Calculated properties

Crystal, Symmetry, System, Functional, Hole effective mass (harmonic mean over directions) [m₀], Strain energy per atom [meV atom⁻¹], Uniaxial normal stress (compression negative) [GPa], experiment
TiO2(B), C2/m, -1% uniaxial strain along [100], DFT-PBEsol, 3.728, 0.874, -2.096, "unstrained TiO2 (anatase, I41/amd): hole mass = 0.8 m_e"